Computed values

When trigonal MgZnS2 [P3m1, no. 156] (periodic 2/2 multilayer) is calculated with BLYP+U, the reciprocal of the direction-averaged inverse hole effective mass is 0.563 m₀, the VRH shear modulus G is 25.75 GPa, the E_VRH is 66.88 GPa, the Voigt-Reuss-Hill Poisson ratio ν_VRH is 0.299, the speed of sound (longitudinal, polycrystalline) is 5.634 km/s and the polycrystalline shear wave velocity is 3.019 km/s.
We ran GGA-PBEsol on tetragonal MoCr5Al2 [P-4m2, no. 115] and found that its heat of formation is -0.07 eV/atom.